Within rev-vdW-DF2//r²SCAN+rVV10, the reaction O-H* + (O)2HfCl2* → (O)3HfCl* + HCl (later ligand exchange; following O-H* + HfCl4 → O-HfCl3* + HCl and then O-H* + O-HfCl3* → (O)2HfCl2* + HCl; the grafted Hf is bonded to two O and one OH of the surface) on OH-terminated α-Al2O3(0001) with a bridging-OH coverage of 15.3 per nm² (slab model with a 1.37 nm² lateral cell) (remark: not checked against measurements; may be largely strain) is found to have a reaction energy (to the separated products) of 2.21 eV, a reaction energy (to the adsorbed products, before desorption) of 1.81 eV and a desorption energy of the gaseous product of 0.40 eV.
Within rev-vdW-DF2//r²SCAN+rVV10, the reaction O-H* + Zn(acac)2 → O-Zn(acac)* + Hacac (first ligand exchange) on hydroxylated ZnO (wurtzite) (0001), 5.6 bridging OH/nm^2 (slab model with a 1.08 nm² lateral cell) (remark: not checked against measurements; the polar slab has an unscreened field) is found to have a reaction energy (from the separated reactants to the separated products) of -0.11 eV, a reaction energy (from the separated reactants to the adsorbed products, before desorption) of -0.75 eV and a desorption energy of the gaseous product of 0.63 eV.
Within r²SCAN+rVV10//rev-vdW-DF2, the reaction MoI4* + H* → MoI3* + HI* on Mo/Si-terminated tetragonal MoSi2(110) (remark: this method puts whole depositions too far uphill) is found to have a reaction energy (each species adsorbed separately) of 1.73 eV.
Within RPBE//rev-vdW-DF2, the reaction Ru(acac)2(CO)2* + O* → Ru(acac)(CO)2* + CH3C(O)2CHC(CH3)O* on Ru(10-11) (acac: acetylacetonate) (remark: this method puts whole depositions too far uphill) is found to have a reaction energy (each species adsorbed separately) of -0.71 eV.
The reaction Sn-O + HF → Sn-F + H-O of one molecule with one Sn-O bond in amorphous ZnSnO3 (at one 2.05 Å bond picked for a low transition state, with the attacked Sn bonded to 6 O, and the leaving O to 3 Sn at angles of 109° and 144° to the bond) was studied in rev-vdW-DF2 on r²SCAN+rVV10 geometries (remark: the same calculation in r2SCAN+rVV10 missed its lab check on reaction energies; a learned potential made the glass; other bonds change too; the search is unsure in glasses with a metal; the attacked bond doesn't fully break; the energy may include a settling of the glass), where its reaction energy (from the free gas and the empty glass, negative if favourable) equals 0.14 eV.
Within PBE0-D3(BJ) on r²SCAN+rVV10 geometries, the reaction Si-O + NH3 → Si-NH2 + H-O of one molecule with one Si-O bond in SiO2 (amorphous, densified) (one bond selected for low ETS, r = 1.64 Å, CN(attacked Si) = 4 O, CN(leaving O) = 2 Si, θ(Si–O–Si) = 122°) (remark: the same calculation in r2SCAN+rVV10 missed its lab check on reaction energies; the glass is a bond-switching model) is found to have a reaction energy (from the free gas and the empty glass, negative if favourable) of -0.07 eV.
The etch step *W + *OH + HCl(g) → *W-Cl + H2O(g) (HCl turning OH into H2O; once the site has reacted with 1 HCl) on bare m-WO3(001) surface (periodic surface cell, 1.08 nm² in area) was studied in r²SCAN+rVV10 (remark: not checked against measurements; other bonds change too), where its reaction energy (from the separated reactants to the separated products, at the best site found) equals 0.28 eV.
Within RPBE//rev-vdW-DF2, the splitting of surface-bound CH3OH into surface-bound CH2OH and H on the rhodium (211) surface already carrying 1.7 ethylcyclopentadienyl ligands per square nanometer (slab area 1.78 × 10⁻¹⁴ cm² per cell) (remark: not checked against measurements) is found to have a reaction energy (each species adsorbed separately) of -0.12 eV.
the bond-breaking step that turns adsorbed SiH2I2 into adsorbed SiHI2 plus hydrogen adatom on Si/Ti-terminated Ti5Si3(0001) was studied in r²SCAN+rVV10//rev-vdW-DF2 (remark: not checked against measurements; run without spin, with rev-vdW-DF2's change with spin added; the program warned about an electronic state; an adsorbate has partly split), where its reaction energy (each species adsorbed separately) equals -1.42 eV.
Within HSE06-D3(BJ)//r²SCAN+rVV10, the reaction BH2* → BH* + H* (decomposition of an adsorbed fragment; the group's H moves to a surface C atom that is two bonds from its site) at two neighbouring top atoms (C-BH2 and bare C) on otherwise H-terminated diamond(111) (simulation box cross-sectional area: 0.88 nm2) (remark: not checked against measurements) is found to have a reaction energy of 0.06 eV.
Within RPBE//rev-vdW-DF2, the bond-breaking step that turns adsorbed CHCHCHCHCH into adsorbed CHCHCHCHC plus hydrogen adatom on Al/Ru-terminated RuAl(110) (remark: not checked against measurements) is found to have a reaction energy (each species adsorbed separately) of -0.76 eV.
the reaction AlCpI2* → AlI2* + (Cp)* on Al-terminated Ni2Al3(10-11) was studied in RPBE//rev-vdW-DF2 (remark: this method puts whole depositions too far uphill; an adsorbate's ring lies on the surface, and has nearly left its metal), where its reaction energy (each species adsorbed separately) equals -0.53 eV.
Within PBE0-D3(BJ) on r²SCAN+rVV10 geometries, the reaction Ge-Se + HF → Ge-F + H-Se of one molecule with one Ge-Se bond in amorphous-phase GeSe (averaged over 3 representative bonds) (remark: the same calculation in r2SCAN+rVV10 missed its lab check on reaction energies; a learned potential made the glass; many such bonds gave no path; at some sites the attacked bond doesn't fully break) is found to have a reaction energy (from the free gas and the empty glass, negative if favourable) of 0.76 eV.
breakdown of HfH(NH)F already adsorbed on Hf/N-terminated HfN(100) into HfHF* and NH* was studied in optB88-vdW//rev-vdW-DF2 (remark: this method puts whole depositions too far uphill), where its reaction energy (each species adsorbed separately) equals 1.72 eV.
Within ωB97M-V//r²SCAN+rVV10 with a CCSD(T) cluster correction, the etch step (*N)SiF3 + HF(g) + H2O(g) → *NH + H2O(g) + SiF4(g) (HF breaking the last Si-N back bond, with H2O as the proton's relay; once the site has reacted with 2 HF; the site also has a dative bond) on β-phase Si3N4(0001) with mixed surface termination, 6.0 NH2 plus 6.0 NH per nm² (periodic surface cell, 1.50 nm² in area) (remark: not checked against measurements; the reference surface relaxed to a lower form) is found to have a reaction energy (from the separated reactants to the separated products) of -0.63 eV, a reaction energy (from the separated reactants to the adsorbed products, before desorption) of -1.88 eV and a desorption energy of both gaseous products of 1.25 eV.
Within optB88-vdW//rev-vdW-DF2, the reaction MoCp(CO)(NO)* → Mo(CO)(NO)* + (Cp)* on Mo(111) (remark: this method puts whole depositions too far uphill) is found to have a reaction energy (each species adsorbed separately) of -0.04 eV.
Within RPBE//rev-vdW-DF2, CF3C(O)CHC(CF)O* → CF2C(O)CHC(CF)O* + F* on Al/Cu-terminated θ-CuAl2(101) (remark: not checked against measurements) is found to have a reaction energy (each species adsorbed separately) of -0.32 eV.
Within r²SCAN+rVV10//rev-vdW-DF2, the reaction Sc(MeCp)* → Sc(cyclo[C(CH2)CHCHCHCH])* + H* on Sc/Si-terminated ScSi(010) (axes c < a < b) (remark: this method puts whole depositions too far uphill) is found to have a reaction energy (each species adsorbed separately) of -0.36 eV.
adsorbed cyclo[CH(SiI)CHCHCHCH] → adsorbed cyclopentadienyl + adsorbed SiI on TiSi2(131) in the C54 structure, Si/Ti-terminated, axes a < b < c was studied in rev-vdW-DF2 (remark: not checked against measurements), where its reaction energy (each species adsorbed separately) equals -1.35 eV.
Within RPBE//rev-vdW-DF2, the reaction CH3N(CH3)CH2CH2N(CH2)CH2* → CH3N(CH3)CH2CH2NCH2* + CH2* on Co/Si-terminated CoSi2(110) (remark: not checked against measurements) is found to have a reaction energy (each species adsorbed separately) of -1.20 eV.
The reaction Pt(MeCp)Me3 → C9H15Pt* + H* (dissociative adsorption) on bare Pt(111) facet (slab model with a 1.07 nm² lateral cell) was studied in r²SCAN+rVV10 (remark: not checked against measurements; its electronic state is in doubt), where its reaction energy (from the separated reactants to the product) equals -1.83 eV and its reaction energy (from the separated reactants to the product, at the best site found) equals -1.91 eV.
Within r²SCAN+rVV10//rev-vdW-DF2, the reaction MoO* → Mo* + O* on Si-terminated Mo3Si(110) precovered with 14.8 Si per nm² (slab area 1.35 × 10⁻¹⁴ cm² per cell) (remark: this method puts whole depositions too far uphill; the surface itself rearranges; an adsorbed state may be short-lived; the layer has a lower arrangement that the search missed) is found to have a reaction energy (each species adsorbed separately) of -0.80 eV.
Within rev-vdW-DF2, the reaction AlH(CH3)2* → AlH(CH3)* + CH3* on Al/Sc-terminated Al3Sc(111) precovered with 8.6 Cl per nm² (1.16 nm² cell) (remark: this method puts whole depositions too far uphill; an adsorbed state may be short-lived) is found to have a reaction energy (each species adsorbed separately) of -0.03 eV.
The reaction C2H5* + H* → C2H6(g) (recombinative desorption) at two top atoms that face each other across a trough (In-C2H5 and P-H) on otherwise clean (110)-oriented InP surface (slab model with a 1.47 nm² lateral cell) was studied in RPBE//r²SCAN+rVV10 (remark: not checked against measurements), where its reaction energy (to the separated products) equals -0.96 eV, its reaction energy (to the adsorbed products, before desorption) equals -0.79 eV and its desorption energy of the gaseous product equals -0.17 eV.
Within RPBE//r²SCAN+rVV10, the reaction PH2* → PH* + H* (decomposition of an adsorbed fragment; the group's H moves to a surface Ge atom that is two bonds from its site, and its P atom bonds to a surface Ge atom that is two bonds from its site) at the two atoms of one dimer (Ge-PH2 and Ge-H) on otherwise clean Ge(001)-2×1 with an in-plane strain of −1.5% (slab model with a 2.48 nm² lateral cell) (remark: not checked against measurements) is found to have a reaction energy (to the product, at the best site found) of 0.15 eV.
Within r²SCAN+rVV10//rev-vdW-DF2, the transfer of one hydrogen atom from AlH(CH3)2* to the surface, leaving Al(CH3)2*, on Cl-modified NiAl(110) (Al/Ni-terminated, 7.5 preadsorbed Cl/nm²) (slab area 0.94 × 10⁻¹⁴ cm² per cell) (remark: this method puts whole depositions too far uphill; the layer rearranges into a higher form than its reference, and a lower one may exist) is found to have a reaction energy (each species adsorbed separately) of -0.23 eV.
dissociation of adsorbed Al(C2H5)Br2 into adsorbed AlBr2 and C2H5 on the Al-terminated (110) surface of D0₂₃ ZrAl3 was studied in optB88-vdW//rev-vdW-DF2 (remark: this method puts whole depositions too far uphill), where its reaction energy (each species adsorbed separately) equals 0.25 eV.
Within RPBE//r²SCAN+rVV10, the reaction Ti(NMe2)3* → Ti(NMe2)2* + NMe2* (further dissociation; following Ti(NMe2)4 → Ti(NMe2)3* + NMe2*; the grafted Ti is bonded to three Ta of the surface) on bare Ta(110) facet (slab model with a 1.23 nm² lateral cell) (remark: not checked against measurements; a structure isn't fully relaxed; the starting surface has a lower form) is found to have a reaction energy of 0.67 eV.
Within RPBE//rev-vdW-DF2, the dissociation of adsorbed CH3CH2OH into adsorbed CH3CH2O and H on PF3-precovered Ir(111) (2.9 PF3 per nm²) (slab area 1.03 × 10⁻¹⁴ cm² per cell) (remark: not checked against measurements) is found to have a reaction energy (each species adsorbed separately) of 0.48 eV.
the reaction AlI* + H* → Al* + HI* on Al/Cu-terminated η2-CuAl(001) (axes b < c < a) was studied in rev-vdW-DF2 (remark: this method puts whole depositions too far uphill), where its reaction energy (each species adsorbed separately) equals 1.59 eV.
The reaction Si-N + H2 → Si-H + H-N of one molecule with one Si-N bond in hydrogenated amorphous silicon carbonitride (SiCN:H) with 21% H (modelled as Si46N32C26H28) (lowest found in a search over such bonds) was studied in rev-vdW-DF2 on r²SCAN+rVV10 geometries (remark: the same calculation in r2SCAN+rVV10 missed its lab check on reaction energies; the glass is a bond-switching model; this glass's gap and easiest reactions may be those of defects), where its reaction energy (from the free gas and the empty glass, negative if favourable) equals -0.73 eV.
The etch step *NH2 + *NH → *N + NH3(g) (NH3 forming from NH2 and a neighbouring NH; once the site has reacted with 3 HBr) on (10-10) face of AlN with no preadsorbed species (simulation box with 0.93 nm² in-plane area) was studied in HSE06-D3(BJ)//r²SCAN+rVV10 (remark: not checked against measurements; other bonds change too; the initial surface may have a lower form), where its reaction energy (to the separated products, at the best site found) equals 3.89 eV.